Computed values

1. AgCu4Al5 [Cm]: EAM (force field) (remark: doubtful: it relaxed to a cell whose proportions differ from the given one's by over 8%) lowest optical phonon at the zone centre (negative if imaginary) -38.44 cm⁻¹
2. NiPtTe2 [P-3m1], (10-10) surface, 14.5 Å film: DFT (PBE) mean distance to the nearest neighbour 2.687 Å, distance between the film's outermost nuclei 13.06 Å, shortest distance between two atoms 2.638 Å
3. AlGa2In2As5 [Cm], (010) surface, 8.2 Å film: DFT (PBEsol) mean distance to the nearest neighbour 2.484 Å, distance between the film's outermost nuclei 6.937 Å, shortest distance between two atoms 2.438 Å
4. Cd4Te3Se [Pm-3m]: PET-OMat-S (machine-learned potential) energy of formation -0.31 eV/atom